First-principles data

Calculations on a surface O atom (bonded to 2 Hf; accepting an H bond from N; 1.4 Å below the adsorbate-free surface's top heavy atom) beside reacted Hf(NMe2)4 (turned into C8H25HfN4 (with H from the slab, on Hf and O)) on a-HfO2 functionalized with OH at 6.7 groups/nm² (0.84 nm⁻² coverage) with r2SCAN+rVV10 (remark: one small patch, and a learned potential made the glass; other products may be lower) yield a bond length O-Hf of 2.02 Å and a hydrogen-bond length from H to its acceptor (accepted from N) of 1.78 Å. With r2SCAN meta-GGA, we obtain for tetragonal (P42/nmc) HfO2 with Y on 6.25% of the cation sites, Sc on 6.25% of the cation sites and compensating vacancies on 3.12% of the O sites (stress-free, one quasi-random Hf28Y2Sc2O62 cell) (remark: not checked against measurements; the tetragonal cell is distorted, and is tetragonal only on average) a mean optical permittivity of 4.63. With RPBE//rev-vdW-DF2, we obtain for the elementary step CH2CHC* + * → CHCHC* + H* on Ru(10-15) an activation barrier from the adsorbed reactant of 0.35 eV. With harmonic transition-state theory on RPBE//rev-vdW-DF2, we obtain for the reaction Ir(C2H5)(CO)3* + H* → Ir(CO)3* + C2H6* on Ir(111) (remark: the barrier may be far too high, as the path may not begin at the reactant's lowest pose; only an estimate, as no saddle converged) a log10 of the backward rate constant in s⁻¹ (300 °C, per site at unit coverages) of -1.4. Calculations on a Ga atom (neighbours O at 1.81, 1.83 and 1.88 Å; nearest metal Zn at 2.88 Å; 1.75 Å from the defect) with the most spin in its sphere at an O vacancy holding one H (charge 0; as H on metal; the missing O was bonded to 1 In, 1 Ga and 1 Zn; nearest metals Ga at 1.7 Å, In at 1.8 Å, Zn at 2.1 Å, Ga at 3.5 Å and Zn at 3.6 Å) in amorphous multicomponent oxide with In, Ga and Zn cations in a mole ratio of 1:4:1 with r2SCAN meta-GGA (remark: a learned potential made the glass; it may ionize in a larger cell; this form is never the stable one in HSE06) yield a net s spin on the atom (in its PAW sphere) of 0.061 electrons, a net p spin on the atom (in its PAW sphere) of 0.075 electrons and a net d spin on the atom (in its PAW sphere) of 0.009 electrons. With DFT-LDA, we obtain for rutile TiO2 with 2 Al for Ti and 1 O vacancy in 16 formula units (lowest arrangement found, (001) film at +1% biaxial strain, space group Fmm2, the ideal rutile cell's axes a ≤ b) (remark: not checked against measurements; the rutile cell can't hold a distortion that may lower it; functionals disagree on whether it's polar; undoped rutile TiO2 comes out much too soft; includes local shifts around the defects) a mean polar displacement of Ti along a of 0.036 Å, a mean polar displacement of Ti along b of 0.036 Å and a mean polar displacement of Ti along c of 0.000 Å. Calculations on the (Cu_i + B_Si) complex in low quartz (SiO2) (charge +1, spin 1/2, about C1 symmetry, nucleus: B with 4 O at 1.39 to 1.59 Å and 1 Cu at 2.53 Å, part of the defect, 2.53 Å from the atom with the most spin) with r2SCAN on HSE06 geometries (remark: in a test radical the isotropic part was over 25% off the all-electron value) yield an isotropic ¹¹B hyperfine coupling a of -3.73 MHz and an axial ¹¹B hyperfine coupling b (A∥ = a + 2b) of 1.19 MHz. Calculations on an extra Cu atom in amorphous Si3N4 (mean over cells' lowest sites) with PBEsol on r2SCAN geometries (remark: not checked against measurements; a learned potential made the glass; the guest binds to a flaw of the glass in some cells; a charge between them is left out, as it didn't stay on the guest) yield a transition level above valence band (+1/-1) of 1.73 eV. With RPBE//r2SCAN+rVV10, we obtain for the reaction In(hfac)3* → In vacancy + In(hfac)3(g) at a top In atom (originally bonded to 3 O and 3 F) on fluorinated (111)-oriented slab of bixbyite In2O3 with 3.4 × 10¹⁴ fluorine atoms per cm² (1.78 nm² surface cell) (remark: not checked against measurements; a state may be metastable) a desorption energy of the etch product of -1.25 eV. With ωB97M-V//ωB97X-D3(BJ), we obtain for the gas-phase DEA pathway of TiH3(SH) with TiH3⁻ as the ionic fragment and SH as the neutral fragment (remark: not checked against measurements; unsure, as CCSD(T) disagrees) a thermochemical threshold energy at 0 K of 1.89 eV. Calculations on Ag_C in diamond (C) (lowest-energy structure taken separately for each charge) with DD-r2SCAN yield a relaxation volume (charge 0) of 13.8 Å³, a slope of the formation energy with tensile biaxial strain in the (001) plane (charge 0) of -723 meV/% and a slope of the formation energy with tensile strain under uniaxial stress along [110] (charge 0) of -358 meV/%. With one-shot HSE06 on r2SCAN+rVV10 orbitals and geometries, we obtain for a free-standing (110) film of 6 cation layers cut from tetragonal (P42/nmc) Hf0.5Zr0.5O2 (indexed on a 3.6 × 3.6 × 5.2 Å cell, Hf and Zr in alternate planes, with 2 NH3 taken up on each face per 26 Å² cell) (remark: this method missed its lab check; it may have no barrier to the lower form; sensitive to the arrangement of H; only metastable; the k-mesh can miss a band edge) an ionisation energy (from the bulk band edge, mean of both faces) of 6.28 eV. With PBEsol ΔSCF on r2SCAN+rVV10 geometries, we obtain for a B atom (in B2H6; bonded to 4 H) of reacted B2H6 (rearranged) on bare Si(100), with buckled dimers (p(2×2)) (coverage 0.85 per nm²) (remark: not checked against measurements; other products may be lower) a core-level B 1s binding-energy shift (relative to B bonded to 4 H and B in gaseous B2H6) of -2.65 eV. Calculations on Si–O bond cleavage in Si(OH)3-OSi(OH)3 (SiO2 cluster model) by HF with acetic acid in aqueous solution (3 more waters included explicitly, 1 mol dm⁻³ etchant with its components already associated, proceeds associatively) with ωB97M-V/SMD//B3LYP-D4 (remark: this method missed its lab check; the change with temperature is unreliable) yield a Gibbs energy barrier at 80 °C (largest rise from the reactants or any minimum reached first) of 62.2 kJ/mol and a log10 of the Eyring rate per bond in s⁻¹ (80 °C, 1 mol/L of preassociated etchant) of 3.7. With r2SCAN meta-GGA, we obtain for a freestanding [110]-oriented nanowire, 1.52 nm in diameter, of Au in No. 225 (30 atoms/cell) a density of states at the Fermi level of 0.291 states/(eV atom). Calculations on the reaction P-O + H2 → P-H + H-O of one molecule with one P-O bond in P-doped silica glass (PSG, atomic P/Si = 1/8, Si32P4O74 supercell) (product of attack on P bonded to 4 O at one representative 1.57 Å bond, leaving O bonded to 1 P and 1 Si, 153° bond angle at that O) with r2SCAN+rVV10 (remark: the glass is a bond-switching model) yield a distance from the attacked P to the leaving O of 2.65 Å, a distance from the attacked P to the molecule's attacking H of 1.39 Å, a distance from the molecule's attacking H to the transferred H of 2.76 Å and a distance from the leaving O to the transferred H of 0.97 Å. Calculations on interstitial P in Al3Sc in Pm-3m with r2SCAN meta-GGA (remark: not checked against measurements; a host atom left its site as it relaxed; may not be converged with the cell's size) yield a formation energy relative to that of P's most stable site (extreme Al-rich limit, where a native defect costs no energy) of 1.30 eV, a formation energy relative to that of P's most stable site (extreme Sc-rich limit, where a native defect costs no energy) of 2.17 eV and a formation energy relative to that of P's most stable site (chemical potentials midway between their two extremes) of 1.73 eV. With r2SCAN-D4//ωB97X-D3(BJ), we obtain for the gas-phase ion-pair formation e⁻ + SiMeEt → SiMe⁺ + C2H5⁻ + e⁻ (remark: not checked against measurements) a thermochemical threshold energy at 0 K of 10.32 eV. Calculations on a Zn atom (bonded to 4 O and 1 H; to 4 O without the defect; 1.97 Å from the defect) at interstitial H (charge -1; as H on metal; nearest metals Ga at 1.8 Å, Zn at 1.8 Å, Zn at 2.0 Å, Ga at 2.7 Å and In at 3.5 Å) in a-InGaZnO4 model prepared by cooling at 270 K/ps with HSE06 on r2SCAN geometries (remark: such values missed their lab check; a learned potential made the glass; usually not the lowest form at this charge) yield a quadrupole coupling C_Q of ⁶⁷Zn of 7.6 MHz. Calculations on interstitial O in a stack of monoclinic HfO2(010) between Mo(110) electrodes with 5.6 more O per nm² (m-HfO2, interface 1, distance to outer electrode plane 6.4 Å, defect density 9.4×10¹³/cm²) with r2SCAN meta-GGA (remark: one site in one model; the defect moves or rebonds away from this site) yield a charge state at the electrode's Fermi level of -2 e, a number of Bader electrons that the electrode gains from the defect of -0.78, a Bader charge of the O atom of -1.33 e and a length of the O atom's shortest bond, to Hf of 2.06 Å. Calculations on a Ga atom (bonded to 4 O; 3.36 Å from the defect) at an O vacancy holding two H (charge +2; as one H on metal and a hydroxyl; the missing O was bonded to 1 Ga and 3 Zn; nearest metals Ga at 1.9 Å, Zn at 1.9 Å, Zn at 2.1 Å, Zn at 2.8 Å and Zn at 3.3 Å) in amorphous Ga-Zn-O with Ga:Zn = 1:2 with r2SCAN meta-GGA (remark: such values missed their lab check; a learned potential made the glass) yield a quadrupole coupling C_Q of ⁷¹Ga of -7.9 MHz and a field-gradient asymmetry η of 0.65. With HSE06 hybrid DFT, we obtain for interstitial H near the interface of Si0.75Ge0.25 on Si(001) with the Si0.75Ge0.25 coherently strained (4.1 Å inside Si0.75Ge0.25 from interface 1, neighbours 1 Ge + 1 Si (charge +1) and 1 Si (charge -1)) (remark: one site in one model; this method missed its lab check) an effective correlation energy U (charge 0) of -0.42 eV. Calculations on Sb_Cu in Cu with r2SCAN meta-GGA (remark: the same calculation in PBEsol missed its lab check) yield an isotropic principal value of the elastic dipole (positive if it expands the crystal) of 11.8 eV. Calculations on the gas-phase reaction WO2(OiPr)2 → WO2H(OiPr) + Me2CO with transition-state theory on ωB97M(2)//PBE0-D3(BJ) (remark: not checked against measurements) yield a log10 of the high-pressure rate constant in s⁻¹ (200 °C) of -6.0, a log10 of the high-pressure rate constant in s⁻¹ (300 °C) of -2.6 and a log10 of the high-pressure rate constant in s⁻¹ (400 °C) of -0.2. Calculations on the reaction O-Hf(C5H5)(NMe2)2* + H2O → O-Hf(C5H5)(NMe2)(OH)* + HNMe2 (co-reactant's ligand exchange; following O-H* + HfCp(NMe2)3 → O-Hf(C5H5)(NMe2)2* + HNMe2; the grafted Hf is bonded to two O of the surface) on hydroxylated ZrO2 (monoclinic) (-111), 4.5 bridging OH/nm^2 (1.33 nm² surface cell) with HSE06-D3(BJ)//r2SCAN+rVV10 (remark: not checked against measurements) yield an adsorption energy before reaction (negative if bound) of -1.23 eV, a reaction energy (from the separated reactants to the separated products) of -0.41 eV, a reaction energy (from the separated reactants to the separated products, at the best site found) of -1.53 eV, a reaction energy (from the separated reactants to the adsorbed products, before desorption) of -1.34 eV and a desorption energy of the gaseous product of 0.93 eV. Calculations on the wet-etch step in which liquid water breaks the Si-C bond of Si(OH)3-CH2SiH3 (cluster model for SiC or SiCO) (associative reaction in pure water with 3 more waters included explicitly) with ωB97M-V/SMD//B3LYP-D4 (remark: this method missed its lab check) yield a Gibbs energy of the reactant complex relative to the separated reactants (25 °C) of 11.3 kJ/mol, a Gibbs energy of the intermediate relative to the separated reactants (adduct, 25 °C) of 111.0 kJ/mol, a Gibbs energy of the second transition state relative to the separated reactants (Si-C breaks and 2 H transfers, 25 °C) of 183.2 kJ/mol and a Gibbs energy of the product complex relative to the separated reactants (25 °C) of -68.7 kJ/mol. Calculations on the reaction Pt(cyclo[CH2CH2CHCHCH2CHCHCH])* → Pt* + cyclo[CH2CH2CHCHCH2CHCHCH]* on Si-terminated PtSi(011) (axes b < a < c) with harmonic transition-state theory on rev-vdW-DF2 (remark: this method missed its lab check on barriers; the surface itself rearranges; a much lower path may exist; no saddle, and the path may rise further) yield a log10 of the backward rate constant in s⁻¹ (300 °C, per site at unit coverages) of 9.3. With r2SCAN meta-GGA, we obtain for an In atom (with a share of the trapped electrons; neighbours O at 2.22, 2.30, 2.31 and 2.42 Å; nearest metal Ga at 2.57 Å; 2.07 Å from the defect) at an O vacancy holding one H (charge -1; as H on metal; the missing O was bonded to 2 In, 1 Ga and 1 Zn; nearest metals Ga at 1.9 Å, Zn at 1.9 Å, In at 2.1 Å, In at 2.3 Å and In at 3.7 Å) in amorphous multicomponent oxide with In, Ga and Zn cations in a mole ratio of 3:1:2 (remark: a learned potential made the glass; metals trap two of the electrons, and in HSE06 such forms are almost never as stable as charge +1) a gain of s electrons in the atom's sphere (relative to the same atom without the defect) of 0.21. With ωB97M-V//ωB97X-D3(BJ), we obtain for the gas-phase dissociative ionization e⁻ + Se(NMe2)(OH) → Se(OH)⁺ + NMe2 + 2 e⁻ (remark: not checked against measurements) a thermochemical threshold energy at 0 K of 11.34 eV. Calculations on the reaction O-H* + Hf(NO3)4 → O-Hf(NO3)3* + HNO3 on amorphous WO3 slab with a surface OH density of 4.1 per nm², modeling the native oxide on tungsten (1.46 nm² supercell) with rev-vdW-DF2//r2SCAN+rVV10 (remark: not checked against measurements; one patch of a glass that a learned potential made; the path is probably at a poor site) yield a reaction energy (from the separated reactants to the adsorbed products) of -0.93 eV, a reaction energy (from the separated reactants to the separated products) of -0.84 eV and a desorption energy of the gaseous product of 0.10 eV. With DD-PBE0 on HSE06 geometries, we obtain for B on C's site next to a vacancy of C in 4H-SiC in P63mc (4H polytype, charge 0, spin 1/2, on the quasi-cubic site of C and the quasi-cubic site of C, about C1 symmetry, nucleus: C with 4 Si at 1.85 to 1.89 Å, 1.85 Å from the atom with the most spin) an isotropic ¹³C hyperfine coupling a of 25.2 MHz, an axial ¹³C hyperfine coupling b (A∥ = a + 2b) of 3.57 MHz and a net spin on the atom (in its Voronoi cell) of 0.038 electrons. With r2SCAN meta-GGA, we obtain for an O atom (bonded to 2 In and 2 Ga; 2.18 Å from the defect) at an O vacancy (charge +2; the missing O was bonded to 1 In and 2 Ga; nearest metals Ga at 2.1 Å, In at 2.4 Å, Ga at 2.5 Å, Ga at 3.2 Å and Ga at 3.4 Å) in amorphous multicomponent oxide with In, Ga and Zn cations in a mole ratio of 1:2:1 (remark: not checked against measurements; a learned potential made the glass; without the cell's charged background, about 0.2 eV higher per unit of positive charge; with the core hole its sign may differ) an initial-state O 1s binding-energy shift (relative to its element's mean in the defect-free film) of 0.67 eV and an initial-state O 1s binding-energy shift (relative to the same atom without the defect) of 0.54 eV.